scandium pyrogermanate (space group P4$_1$2$_1$2) by r²SCAN → volume 11.6 Å³ per atom